Computed values

Crystal; Space group; Theory; Conduction-band effective mass [m_e]
LaLuO3; #12; r²SCAN-L; 1.35